Crystal & Space group & Theory & Electron DOS effective mass [mₑ] & Effective density of states at the conduction band edge at 300 K [cm⁻³] & Energy separation between the two lowest conduction bands [eV] & Hole effective mass [mₑ] & m$_{h}$* (DOS) [mₑ] & Hole effective density of states (Nv) at 300 K [cm⁻³] \\
\hline
orthorhombic La$_{2}$YTaO$_{7}$ & Cmcm & r²SCAN & 5.5 & 3.2e+20 & 0.06 & 2.6 & 3.9 & 1.9e+20 \\